DFT results

According to r²SCAN+D3(BJ), a two-dimensional crystal of 4H-SnS2 (P6_3mc, #186) (4 layers) has an average nearest-neighbour interatomic distance of 2.569 Å, an out-of-plane distance between the outermost atoms of 20.84 Å and an avg. interlayer spacing of 5.970 Å.

According to DFT-r2SCAN, the (11-20) facet of WC-type TaN (10.2 Å film) has an average nearest-neighbour interatomic distance of 2.166 Å, a separation of the film's two opposite outermost atomic planes of 8.652 Å and a shortest interatomic contact of 2.058 Å.

At the DFT-PBE level, the (100) surface of VReSi4 (C2/m) (11.6 Å film) shows an average nearest-neighbour interatomic distance of 2.534 Å, a separation of the film's two opposite outermost atomic planes of 10.26 Å and a shortest interatomic contact of 2.515 Å.

At the PBE+D3(BJ) level, a two-dimensional crystal of Bi2 S3 Sb2 Te3 (C2/m, #12) (1 layer) shows an average nearest-neighbour interatomic distance of 2.826 Å, an out-of-plane distance between the outermost atoms of 7.327 Å, a unit cell dimension a of 4.108 Å and a lattice parameter b of 7.135 Å.

At the PBE+D3(BJ) level, a two-dimensional crystal of CdI2-type MgBr2 (3 layers) shows an average nearest-neighbour interatomic distance of 2.671 Å, an out-of-plane distance between the outermost atoms of 15.57 Å and an avg. interlayer spacing of 6.271 Å.

According to DFT-PBE, the (110) surface of Pt3Cu (Pmmm) (6.8 Å film) has an average nearest-neighbour interatomic distance of 2.700 Å, a separation of the film's two opposite outermost atomic planes of 4.598 Å and a shortest interatomic contact of 2.666 Å.

At the DFT-PBEsol level, the (0 0 1) facet of cristobalite-type GeO2 (P4_12_12, #92) (7.2 Å film) shows an average nearest-neighbour interatomic distance of 1.733 Å, a separation of the film's two opposite outermost atomic planes of 6.540 Å and a shortest interatomic contact of 1.654 Å.

According to DFT-PBEsol, a (110)-oriented slab of Al1 Mg1 Sc2 (about 7 Å thick, with Ag for the outermost Mg) has an average nearest-neighbour interatomic distance of 2.883 Å, an out-of-plane distance between the outermost atoms of 4.829 Å and a substituent–host nearest-neighbor distance in the film of 2.748 Å.

According to DFT-PBEsol, the (0 0 1) facet of C54 TiSi2 (Fddd, #70) (8.5 Å film) has an average nearest-neighbour interatomic distance of 2.499 Å, a separation of the film's two opposite outermost atomic planes of 6.390 Å and a shortest interatomic contact of 2.474 Å.

According to DFT-PBEsol, the (11-20) facet of Al2 Ga1 P3 (P3m1, #156) (3.9 Å film) has an average nearest-neighbour interatomic distance of 2.288 Å, a separation of the film's two opposite outermost atomic planes of 2.336 Å and a shortest interatomic contact of 2.280 Å.

At the DFT-PBEsol level, the (1 0 0) facet of Fe1 La1 Si1 (P4/nmm, #129) (12.1 Å film) (remark: doubtful) shows an average nearest-neighbour interatomic distance of 2.459 Å, a separation of the film's two opposite outermost atomic planes of 10.67 Å and a shortest interatomic contact of 2.251 Å.

At the DFT-PBE level, the (1 1 0) facet of As1 Ga1 (10.2 Å film) shows an average nearest-neighbour interatomic distance of 2.474 Å, a separation of the film's two opposite outermost atomic planes of 8.605 Å and a shortest interatomic contact of 2.455 Å.

According to rev-vdW-DF2, a two-dimensional crystal of Ge1 S3 Sn1 (P2_1/c, #14) (2 layers) has an average nearest-neighbour interatomic distance of 2.318 Å, an out-of-plane distance between the outermost atoms of 14.38 Å and an avg. interlayer spacing of 7.052 Å.

At the DFT-PBEsol level, the (10-10) facet of Ga1 Li1 S2 (P-3m1, #164) (12.2 Å film) shows an average nearest-neighbour interatomic distance of 2.453 Å, a separation of the film's two opposite outermost atomic planes of 11.34 Å and a shortest interatomic contact of 2.349 Å.

According to DFT-PBEsol, the (11-20) surface of LaNi2Si (R-3m) (8.0 Å film) has an average nearest-neighbour interatomic distance of 2.447 Å, a separation of the film's two opposite outermost atomic planes of 6.126 Å and a shortest interatomic contact of 2.286 Å.

At the DFT (LDA) level, the (11-20) facet of Co2 Ni1 Si6 (P-3m1, #164) (7.5 Å film) shows an average nearest-neighbour interatomic distance of 2.274 Å, a separation of the film's two opposite outermost atomic planes of 5.729 Å and a shortest interatomic contact of 2.241 Å.